Computed values

DFT (r2SCAN) predicts that CoPd4B (I4/m, no. 87) has a density of 10.26 g/cm³, an energy above competing phases of 118 meV/atom, a cohesive energy of 4.64 eV/atom and a states at Fermi level of 0.39 per eV per atom.
DFT (r2SCAN) predicts that La2Ac3Ni2Pd2In (P2/m, no. 10) has a density of 8.66 g/cm³, a cohesive energy of 4.35 eV/atom and a states at Fermi level of 0.767 per eV per atom.